Formula  System  Functional  Remark  Result
one In atom on free-standing pristine monolayer 1H-WSe2, at 2% biaxial tension  where it lands  r²SCAN+rVV10  this method missed its lab check  out-of-plane distance from the center plane of the sheet 3.82 Å
single Y atom on unsupported 1H-phase MoSe2 monolayer with a pore left by removing one Mo and its full shell of six Se  at the transition state for passing through  r²SCAN+rVV10  -  out-of-plane distance from the center plane of the sheet 0.62 Å; Bader effective charge of Y, positive for electron loss 1.77 e; Hirshfeld moment on Y 0.15 μB; net spin moment 3 μB; shortest yttrium–selenium distance 2.99 Å; shortest yttrium–molybdenum distance 3.23 Å
one Si atom on free-standing monolayer h-BN with a single B vacancy whose 3 rim atoms are replaced by O  at the transition state for passing through  r²SCAN+rVV10  bonds of the sheet break open  vertical distance from the central plane of the sheet 0.01 Å; Bader net charge Q_Si 1.95 e; PAW-sphere magnetic moment of Si 0.00 μB; nearest-neighbour Si(guest)–O(sheet) separation 1.68 Å; nearest-neighbour Si(guest)–B(sheet) separation 1.88 Å; maximum displacement of the membrane atoms 2.03 Å
single F atom on free-standing monolayer 1H-MoS2 with two S vacancies, one per face, as close together as possible  at the transition state for passing through  r²SCAN+rVV10  bonds of the sheet break open  vertical distance from the central plane of the sheet 0.00 Å; Bader net charge Q_F -0.78 e; PAW-sphere magnetic moment of F 0.02 μB; nearest-neighbour F(guest)–Mo(sheet) separation 2.09 Å; maximum displacement of the membrane atoms 0.46 Å; energy penalty for distortion of the host sheet 2.43 eV
single Y atom on Se-deficient freestanding monolayer 1T-HfSe2, with a closest pair of Se atoms removed from the top and bottom surfaces  where it lands  r²SCAN+rVV10  this method missed its lab check  out-of-plane distance from the center plane of the sheet 2.56 Å
single Y atom adsorbed on a free-standing 1H-MoS2 monolayer containing one substitutional Nb at one Mo site  at the transition state for passing through  r²SCAN+rVV10  -  out-of-plane distance from the center plane of the sheet 0.00 Å; Bader effective charge of Y, positive for electron loss 1.58 e; Hirshfeld moment on Y 0.07 μB; net spin moment 0.0 μB; shortest yttrium–molybdenum distance 2.43 Å; shortest yttrium–sulfur distance 2.46 Å
lone Br atom on free-standing monolayer h-BN with a four-atom defect hole consisting of one B site and its three neighbouring sites  where it lands  r²SCAN+rVV10  -  vertical distance from the central plane of the sheet 1.99 Å; Bader net charge Q_Br -0.57 e; PAW-sphere magnetic moment of Br 0.12 μB; nearest-neighbour Br(guest)–B(sheet) separation 2.07 Å; maximum displacement of the membrane atoms 0.49 Å; total magnetic moment 1 μB
one O atom on free-standing monolayer h-BN with a six-atom hole (one ring)  where it lands  r²SCAN+rVV10  -  vertical distance from the central plane of the sheet 0.07 Å; Bader net charge Q_O -0.88 e; PAW-sphere magnetic moment of O 0.00 μB; nearest-neighbour O(guest)–B(sheet) separation 1.49 Å; nearest-neighbour O(guest)–N(sheet) separation 1.50 Å; maximum displacement of the membrane atoms 0.47 Å
Nb adatom on freestanding 1H-MoS2 (monolayer) with a triple S-column vacancy around one ring  where it lands  r²SCAN+rVV10  this method missed its lab check  out-of-plane distance from the center plane of the sheet 1.55 Å
single N atom on free-standing monolayer 1H-MoS2 with two S vacancies, one per face, as close together as possible  at the transition state for passing through  r²SCAN+rVV10  bonds of the sheet break open  vertical distance from the central plane of the sheet 0.00 Å; Bader net charge Q_N -1.31 e; PAW-sphere magnetic moment of N 0.06 μB; nearest-neighbour N(guest)–Mo(sheet) separation 1.92 Å; maximum displacement of the membrane atoms 0.33 Å; energy penalty for distortion of the host sheet 1.20 eV